| Crystal | System | Functional | Remark | Mean harmonic wavenumber weighted by IR intensity [cm^-1] |
|---|---|---|---|---|
| SiO2(101) (α-cristobalite, 4.9 single silanols/nm²) | band of the Si-O stretch of OH bonded to Si (mixed with the bend of OH bonded to Si; motion of the slab's own bonds; 7 modes per cell) at the reacting site after the step O-MoOCl3* + NH3 → O-MoOCl2(NH2)* + HCl (earlier: MoOCl4 binds at O-H and loses Cl as HCl), cell area 1.6 nm² | PBEsol | such values missed their lab check in r2SCAN+rVV10; the product may have lower forms | 892 |